{"formula": "triclinic NiCo3O7", "sg": "No. 2", "xc": "r2SCAN", "mean atomic volume [Å³ per atom]": 9}
{"formula": "cubic Ag3Pb2Ge3As6", "sg": "No. 217", "xc": "HSE06", "calculated energy gap [eV]": 0.8}
{"formula": "(100) pyrope garnet Mg3Al2Si3O12 surface", "xc": "r2SCAN", "remark": "may be polar", "surface energy per unit area [J m-2]": 2.0}
{"formula": "β-In2Se3", "xc": "TASK", "calculated offset of the lowest direct gap above the band gap from the TASK meta-GGA [eV]": 0.06}